With ωB97X-D3(BJ), we obtain for the SiHCl3 + HBr → SiHBrCl2 + HCl TS (protolysis, gas phase) (singlet reaction channel) a Si-Cl distance (breaking bond) of 2.35 Å, a Si-Cl Mayer bond order (breaking bond) of 0.66, a H-Br distance (breaking bond) of 1.89 Å, a H-Br Mayer bond order (breaking bond) of 0.28, a Si-Br distance (forming bond) of 2.52 Å and a Si-Br Mayer bond order (forming bond) of 0.72.

With ωB97X-D3(BJ), we obtain for the gas-phase protolysis SiCl4 + CH3C(O)OH → SiCl3OC(CH3)(O) + HCl a Si-Cl distance (reacting bond in the first reactant) of 2.02 Å, a Si-Cl Mayer bond order (reacting bond in the first reactant) of 1.25, a Hirshfeld charge on the Si in the first reactant of 0.34 e, a H-O distance (reacting bond in the second reactant) of 0.97 Å and a H-O Mayer bond order (reacting bond in the second reactant) of 0.95.

Calculations on the transition state of the gas-phase ligand exchange Co(tmeda)Cl2 + SiH(CH3)3 → CoH(tmeda)Cl + SiCl(CH3)3 (quartet path; tmeda: tetramethylethylenediamine) with ωB97X-D3(BJ) yield a Si-Cl distance (forming bond) of 2.35 Å and a Si-Cl Mayer bond order (forming bond) of 0.64.